Calculated properties

Compound; Symmetry; Method; Result
B₄La₂Mn₄Rh; Fmmm, no. 69; PBEsol; magnetization M 0.5 μB/atom
Rb3NbSe3Te; Cc; r2SCAN; CBM effective mass 1.08 mₑ